Computed values

When La2S2HF in P-6m2, No. 187 is calculated with HSE, the mass density is 5.336 g/cm3, the mean distance to the closest neighbouring atom is 2.593 Å, the cell length a is 4.114 Å, the c is 7.685 Å and the ⟨d_NN⟩ (S site, 12-fold coordination) is 3.055 Å.
When SnCoNb in P-62m, No. 189 is calculated with PET-OMat-S (machine-learned potential), the ΔE_f is -0.08 eV/atom.
When CoNiCu5 in Cm is calculated with GGA-PBEsol, the cell length a is 8.292 Å, the b is 2.470 Å, the c is 7.573 Å, the mass density is 9.377 g/cm3, the mean distance to the closest neighbouring atom is 2.470 Å and the conventional unit cell angle β is 96.30 °.
When MgPbS2 in P3m1, No. 156 (at p = 2 GPa) is calculated with SevenNet-l3i5 (machine-learned potential), the atomic volume is 27.6 Å3/atom.
We ran HSE on minium (red lead) ((100) biaxial strain, ε = -2%) and found that its calculated minimum direct band gap is 2.190 eV.
We ran SevenNet-l3i5 (machine-learned potential) on Co2PdPt2Mn in P4mm, No. 99 and found that its Voigt–Reuss–Hill shear modulus is 66.56 GPa, its Young's modulus (Voigt–Reuss–Hill average) is 181.1 GPa, its elastic tensor component C11 is 337.3 GPa, its elastic tensor component C12 is 104.2 GPa, its elastic tensor component C13 is 198.6 GPa and its elastic tensor component C33 is 269.9 GPa.
We ran r²SCAN on Ni2MoS2Se4 in P3m1 (on the lattice of V2MoS2Se4) and found that its DOS near E_F (about ±0.2 eV) is 0.435 states/eV per atom.
We ran LDA on AlInPAs in P3m1, No. 156 and found that its bulk modulus B_0 is 72 GPa.
We ran PBE0 on SnBa2I6 in R-3m, No. 166 and found that its calculated minimum direct band gap is 3.431 eV.
We ran r2SCAN+D3(BJ) on C18H16N2O4 in P-1, No. 2 (remark: without LO-TO splitting) and found that its highest-frequency Γ mode without LO–TO splitting is 3204 cm^-1.
When SnGa2MgN4 in Pmm2, No. 25 (-3.6% strain along [010], no Poisson relaxation) is calculated with HSE, the calculated electronic band gap is 1.93 eV.
When AuLuOS in Cmme, No. 67 is calculated with mBEEF (remark: doubtful: it includes the strain energy of another functional's geometry), the ΔE_f is -2.00 eV/atom.
When Cu2RhTi in I4/mmm, No. 139 (-3% uniaxial strain parallel to [100]) is calculated with BLYP, the DOS near E_F (about ±0.2 eV) is 0.474 states/eV per atom, the avg. Fermi velocity v_F is 3.507 10⁵ m/s, the strain energy E_s is 3.501 meV/atom and the axial stress under uniaxial loading (tensile positive) is -2.553 GPa.
We ran rVV10 on In2NiIr2Nb3Mg in Amm2, No. 38 and found that its calculated electronic band gap is 0.00 eV.
We ran GGA-PBEsol on Zn4Ru2Lu3 in C2/m, No. 12 and found that its minimum optical phonon frequency ω_min at the Γ point (imaginary modes negative) is 67.44 cm^-1.
We ran HSE on Hf2S in P63/mmc (+2.25% shear strain between [0001] and [11-20]) and found that its strain energy E_s is 3.420 meV/atom and its τ_shear is 2.511 GPa.
When InLiO in Pmmm (at 2.5 GPa) is calculated with r²SCAN, the DOS near E_F (about ±0.4 eV) is 0.138 states/eV per atom.
We ran LAK on L12 Pt3Ti in Pm-3m, No. 221 (-3% uniaxial strain parallel to [110]) (remark: doubtful) and found that its DOS near E_F (about ±0.2 eV) is 0.380 states/eV per atom.
When Ru5AgCo4 in P4/mmm, No. 123 (+2% strain along [100], no Poisson relaxation) is calculated with r²SCAN (remark: doubtful), the total magnetic moment per atom is 0.93 Bohr magnetons per atom.
When CoYKCl6 in P312, No. 149 is calculated with GGA-PBEsol, the Voigt–Reuss–Hill shear modulus is 7.31 GPa, the Young's modulus (Voigt–Reuss–Hill average) is 19.31 GPa, the elastic tensor component C11 is 37.71 GPa, the elastic tensor component C12 is 17.79 GPa, the elastic tensor component C13 is 13.07 GPa and the elastic tensor component C33 is 16.89 GPa.
When Zn4Cd2SeTe5 in P3m1, No. 156 is calculated with HSE, the effective mass of electrons is 0.13 mₑ.
When Al3Se2S in C2/m, No. 12 (C2/m configuration) is calculated with PET-MAD-S 1.6 (machine-learned potential), the Voigt–Reuss–Hill shear modulus is 36.50 GPa, the Young's modulus (Voigt–Reuss–Hill average) is 92.49 GPa, the maximum zone-centre phonon frequency ω_max of the modelled cell is 329.9 cm^-1, the total energy with respect to the Immm-ordered phase is 0.348 meV/atom, the Voigt-Reuss-Hill Poisson ratio ν_VRH is 0.267 and the isotropic aggregate V_P is 5.352 km s⁻¹.
We ran PBEsol+DMFT on ZrNiGe4 in P4/mmm and found that its maximum long-time d-shell magnetic moment in the paramagnetic phase is 0.018 μ_B, its largest instantaneous d-shell magnetic moment is 0.983 μ_B and its ratio of the quasiparticle effective mass to the band mass is 1.026.
When Zn2HgBeSe4 in R3m, No. 160 is calculated with CAM-B3LYP, the calculated minimum direct band gap is 4.386 eV.